DFT results

## Y3AgGa12 (space group P4/mmm), neutral Ga vacancy (site 1 of 5), 32-atom cell
TM results
DOS near EF (about ±0.4 eV): 0.366 states/eV per atom

## TaNb5Mo6 (space group C2/m), Ti substituting for Nb (site 3 of 3), 1 in 10
SG4 results
DOS near EF (about ±0.4 eV): 0.815 states/eV per atom

## Heusler alloy GeRu2Ti(110), d_slab = 10.6 Å
WC results
DOS near EF (about ±0.2 eV): 0.498 states/eV per atom

## GdScSi(100) (space group I4/mmm, no. 139), d_slab = 8.3 Å
HSE06 results
theoretical energy band gap: 0.00 eV

## TiPt2Zn2 (space group C2/m), (001) surface, 4.4 Å film
BEEF-vdW results
DOS near EF (about ±0.2 eV): 0.647 states/eV per atom

## CaCo4In6 (space group I-42m), (001) surface, 9.5 Å film
vdW-DF-C09 results
DOS near EF (about ±0.2 eV): 1.194 states/eV per atom
largest on-site spin moment: 1.082 Bohr magnetons

## CuPt2 (space group P3m1, no. 156), neutral Pt vacancy (V(Pt)) (site 1 of 4), Pt-rich limit, 36-atom supercell
PET-MAD-S 1.6 (machine-learned potential) results
energy of formation: 1.55 eV

## CrMg2N4Sr (space group Pmn2_1, no. 31), P replacing N (P(N)) (site 1 of 3), 1 out of 16
DSH results
theoretical widest band gap in the vicinity of the Fermi level: 3.197 eV
theoretical energy separation between the highest filled and lowest empty states: 3.197 eV

## Ga2LaPdPt(100) (space group P4/nmm, no. 129), d_slab = 8.6 Å
PBEsol results
DOS near EF (about ±0.2 eV): 0.659 states/eV per atom

## Zr3Co3ZnHg2 (space group Amm2)
PBEsol results
DOS near EF (about ±0.4 eV): 0.841 states/eV per atom
spin polarization ratio near the Fermi energy: -3.58 %
G_VRH: 46.48 GPa
Hill-averaged Young's modulus: 126.0 GPa
highest Gamma-point phonon wavenumber of the calculated cell: 259.7 1/cm
largest on-site spin moment: 0.460 Bohr magnetons

## N2O6Zn (space group Pa-3, no. 205), neutral Zn vacancy (V(Zn)), 36 atoms/cell
PBEsol+D3(BJ) results
theoretical widest band gap in the vicinity of the Fermi level: 3.256 eV
theoretical energy separation between the highest filled and lowest empty states: 0.000 eV

## CdFrI3(001) (space group C2/m, no. 12), d_slab = 18.2 Å
HSE03 results
theoretical energy band gap: 3.81 eV

## AgCuGa2V4 (space group Pm, no. 6)
r2SCAN results
DOS near EF (about ±0.4 eV): 0.660 states/eV per atom
G_VRH: 58.43 GPa
Hill-averaged Young's modulus: 155.4 GPa
energy of mixing ΔE_mix (reference states: V2CuGa and V2AgGa, both in space group P21/m): 13.14 meV per atom
Poisson's ratio from the Hill-averaged bulk and shear moduli: 0.330
isotropic aggregate VP: 5.482 km/s

## Nb4InGaB2 (space group P-6m2), neutral B vacancy, 32-atom cell, from the pure elements
PET-OMat-S (machine-learned potential) results
energy of formation: 2.76 eV

## CdMg2MnS2Te2 (space group Cm, no. 8)
HSE06 results
largest on-site spin moment: 4.514 Bohr magnetons
energy of mixing ΔE_mix (reference states: MgCdSTe and MgMnSTe, both in space group Pmc21): -1.335 meV per atom

## SrMg2Sn4 (space group P-1)
AM05 results
DOS near EF (about ±0.4 eV): 0.401 states/eV per atom

## AlVW(11-20) (space group P3m1, no. 156), d_slab = 10.8 Å
r2SCAN results
surface energy: 2.69 J m-2

## AlMg2S8Ti3 (space group R-3m, no. 166)
r2SCAN results
lattice parameter along the a axis: 7.262 angstrom
cell length c: 18.09 angstrom

## FeSeTe (space group P2/m, no. 10), neutral Se vacancy (V(Se)), 24 atoms/cell
HSE06 results
net spin magnetization integrated over the cell: 6 Bohr magnetons
largest on-site spin moment: 2.304 Bohr magnetons

## CHfNZr (space group P3m1, no. 156), neutral antisite Zr on the Hf sublattice (Zr(Hf)) (site 1 of 3), 36 atoms per supercell, pure elements as reference
HSE06 results
remark: doubtful: it includes the strain energy of another functional's geometry
energy of formation: -0.03 eV

## Al3CrO8Zn2 (space group R-3m, no. 166), Mn replacing Cr (Mn(Cr)), 1 out of 4
HSE06 results
theoretical widest band gap in the vicinity of the Fermi level: 2.818 eV
theoretical energy separation between the highest filled and lowest empty states: 2.818 eV
net spin magnetization integrated over the cell: 13 Bohr magnetons
largest on-site spin moment: 3.518 Bohr magnetons

## N5Ti4(100) (space group I4/m, no. 87), d_slab = 13.2 Å
r2SCAN results
E_vac − EF: 3.33 eV

## SrCaTi2O6 (space group I-42m)
r2SCAN results
lattice parameter along the a axis: 5.443 angstrom
cell length c: 7.842 angstrom

## hexagonal-diamond germanium, substitutional Be dopant (Be(Ge)), 25% Be doping
MGGAC results
power reflection coefficient at 589 nm: 63.95 %
n(589 nm): 0.748
k at 589 nm: 2.291
n(193 nm): 1.474
k at 193 nm: 2.414

## lanthanum disilicate (space group C2/m, no. 12)
r2SCAN+D4 results
average electron effective mass: 0.68 m₀

## K2In2AsP (space group P-1)
LDA results
remark: doubtful: it includes the strain energy of another functional's geometry
energy of mixing ΔE_mix (reference states: KInP and KInAs, both in space group C2/m): 1.094 meV per atom

## HfN2Nb (space group P-6m2, no. 187)
r2SCAN+SOC results
DOS near EF (about ±0.4 eV): 0.287 states/eV per atom

## C2Y3(11-20) (space group R-3m, no. 166), d_slab = 5.4 Å
PBEsol results
DOS near EF (about ±0.2 eV): 0.437 states/eV per atom

## sodium tetrafluoroaluminate (space group Cmcm, no. 63)
vdW-DF2 results
theoretical energy band gap: 6.68 eV

## Ge8Mo2RuTa (space group Pm, no. 6), neutral Ge vacancy (V(Ge)) (site 4 of 8), 24 atoms per supercell, pure elements as reference
r2SCAN+rVV10 results
energy of formation: 2.94 eV

## BaHgS4Sn (space group Ama2, no. 40), Bi replacing Sn (Bi(Sn)), 1 out of 4
r2SCAN results
net spin magnetization integrated over the cell: 1 Bohr magnetons
largest on-site spin moment: 0.266 Bohr magnetons

## C2InSiZr4 (space group P-6m2, no. 187)
PET-OMat-S (machine-learned potential) results
remark: without LO-TO splitting
ω_max(Γ): 554 1/cm